Calculated properties

Compound & Method & Hirshfeld charge on the Ir in the first reactant [e] & O-H distance (reacting bond in the second reactant) [Å] & O-H Mayer bond order (reacting bond in the second reactant) & Hirshfeld charge on the O in the second reactant [e] \\
\hline
gas-phase oxidative addition Ir(MeCp) + H2O → IrH(MeCp)(OH) & ωB97X-D3(BJ) & 0.03 & 0.96 & 1.00 & -0.33 \\